InGaZnO4 (amorphous, low density, 5.24 g/cm³), O atom (bonded to 2 Ga and 1 Zn; 3.15 Å from the defect) at an O vacancy (charge 0; the missing O was bonded to 2 Ga and 1 Zn; nearest metals Ga at 1.5 Å, Ga at 1.6 Å, Zn at 1.9 Å, Zn at 3.1 Å and Ga at 3.7 Å) by r²SCAN (remark: not checked against measurements; a learned potential made the glass; with the core hole its sign may differ) → initial-state oxygen 1s core-electron binding energy minus its mean value in the film without defects 0.03 eV, initial-state O 1s core-level binding energy shift relative to the same atom in the defect-free structure -0.17 eV